Computed values

optB88-vdW//rev-vdW-DF2 gives SiHCl* dissociation to SiH* + Cl* at the (321) surface of molybdenum (remark: not checked against measurements) a ΔE_rxn (species adsorbed separately) of -1.21 eV. rev-vdW-DF2 gives the reaction Ru(acac)* → Ru* + acac* on Ru(0001) (acac: acetylacetonate) (remark: this method puts whole depositions too far uphill) a ΔE_rxn (species adsorbed separately) of -0.22 eV.